{"compound": "ordered YTe0.5S0.5", "space_group": "R3m, No. 160", "system": "phosphorus substituting for tellurium (P_Te), 1 in 13", "method": "HSEsol", "remark": "doubtful: the average over energy may be far from the value at the Fermi level itself, and can even change the other way", "density of states N(E) averaged over approximately E_F ± 0.4 eV [states/eV per atom]": 0.167}
{"compound": "CrMgRbCsH6", "space_group": "P3m1, No. 156", "method": "PBEsol", "transverse acoustic velocity v_T in polycrystalline form [km s⁻¹]": 1.944, "θ_D from elastic constants [K]": 253.3}
{"compound": "TaKO3 (11-20) surface", "space_group": "R-3, No. 148", "system": "5.4 Å film", "method": "HISS", "remark": "doubtful: it includes the strain energy of another functional's geometry", "surface energy per unit area [J/m2]": 0.52}
{"compound": "Sn2GeTe4", "space_group": "P-1, No. 2", "system": "neutral germanium vacancy defect (Vac_Ge), 35-atom cell, from the pure elements", "method": "r²SCAN+rVV10+SOC", "remark": "doubtful: it includes the strain energy of another functional's geometry", "E_form [eV]": 0.12}
{"compound": "Co6Ti5Sc", "space_group": "Immm, No. 71", "method": "PBEsol", "density of states N(E) averaged over approximately E_F ± 0.4 eV [states/eV per atom]": 1.034, "spin polarization near the Fermi level [%]": 10.28, "largest single-site spin moment (m_max) [Bohr magnetons]": 0.690}
{"compound": "Sc6Sb3AsSe2", "space_group": "C2/m, No. 12", "system": "neutral antimony on the selenium site (Sb_Se), 36-atom cell", "method": "r²SCAN+SOC", "density of states N(E) averaged over approximately E_F ± 0.4 eV [states/eV per atom]": 0.342}
{"compound": "Pt8Rh", "space_group": "I4/mmm, No. 139", "method": "r²SCAN", "density of states N(E) averaged over approximately E_F ± 0.4 eV [states/eV per atom]": 1.527}
{"compound": "Ca2SbAt", "space_group": "R-3m, No. 166", "system": "neutral astatine vacancy defect (Vac_At), 28-atom cell", "method": "mBEEF", "net spin magnetic moment per cell [Bohr magnetons]": 1, "largest single-site spin moment (m_max) [Bohr magnetons]": 0.015}
{"compound": "BiPd7As2", "space_group": "Fmmm, No. 69", "system": "neutral palladium vacancy defect (Vac_Pd) (12-fold site), 30-atom cell", "method": "PBEsol", "density of states N(E) averaged over approximately E_F ± 0.4 eV [states/eV per atom]": 0.509}
{"compound": "NaGeBiTe3 (11-20) surface", "space_group": "P3m1, No. 156", "system": "10.8 Å film", "method": "HISS", "ionisation energy [eV]": 5.18}
{"compound": "Nb4B7C", "space_group": "P-6m2, No. 187", "method": "MS-B86bl", "atomic volume [Å³ per atom]": 9.7}
{"compound": "Pt3W (001) surface", "space_group": "Pmmn, No. 59", "system": "9.7 Å film", "method": "r²SCAN", "density of states N(E) averaged over approximately E_F ± 0.2 eV [states/eV per atom]": 0.646}
{"compound": "Nb3B4", "space_group": "C2/m, No. 12", "system": "chlorine substituting for boron (Cl_B) (9-fold site), 1 in 20", "method": "r²SCAN", "ΔE_sub [eV]": 5.39}
{"compound": "InGa4Fe", "space_group": "I4/mcm, No. 140", "method": "r²SCAN", "heat of formation [eV per atom]": 0.07}
{"compound": "CeCs2Cl6 (111) surface", "space_group": "Fm-3m, No. 225", "system": "18.3 Å film", "method": "r²SCAN", "ionisation energy [eV]": 7.34}
{"compound": "TiTa2C3", "space_group": "P-3m1, No. 164", "system": "neutral tantalum on the titanium site (Ta_Ti), 48-atom cell, from the pure elements", "method": "r²SCAN+SOC", "remark": "doubtful: it includes the strain energy of another functional's geometry", "E_form [eV]": 0.42}
{"compound": "Al3Fe2Mn (101) surface", "space_group": "P4/mmm, No. 123", "system": "5.4 Å film", "method": "HSE06", "computed E_gap [eV]": 0.00}
{"compound": "Fe2SrP2 (101) surface", "space_group": "I4/mmm, No. 139", "system": "3.6 Å film", "method": "PBEsol+SOC", "E_vac − E_F [eV]": 4.47}
{"compound": "Nb6PtAl", "space_group": "Pm-3", "method": "HSE06", "computed E_gap [eV]": 0.00}
{"compound": "Al12NiRu", "space_group": "Amm2, No. 38", "system": "neutral interstitial hydrogen atom (H_i), 28-atom cell, from the pure elements", "method": "HSE06", "remark": "doubtful: it includes the strain energy of another functional's geometry", "E_form [eV]": 0.82}
{"compound": "VTiZr3N5 (010) surface", "space_group": "Imm2, No. 44", "system": "6.7 Å film", "method": "r²SCAN", "remark": "not the ground state", "mean NN distance [angstrom]": 2.167, "z_max − z_min of the slab's atomic positions [angstrom]": 4.607, "minimum atomic pair distance r_min [angstrom]": 2.052}
{"compound": "Sn3TiS4Te4", "space_group": "C2/m, No. 12", "system": "phosphorus substituting for sulfur (P_S), 1 in 12", "method": "r²SCAN", "density of states N(E) averaged over approximately E_F ± 0.4 eV [states/eV per atom]": 0.315}
{"compound": "InPd12Y3", "space_group": "P4/mmm, No. 123", "system": "tantalum substituting for yttrium (Ta_Y) (site 2 of 2), 1 in 6", "method": "r²SCAN+SOC", "density of states N(E) averaged over approximately E_F ± 0.4 eV [states/eV per atom]": 0.463}
{"compound": "wurtzite MgTe", "system": "titanium substituting for magnesium (Ti_Mg), 1 in 24", "method": "LDA", "net spin magnetic moment per cell [Bohr magnetons]": 2.005, "largest single-site spin moment (m_max) [Bohr magnetons]": 1.512}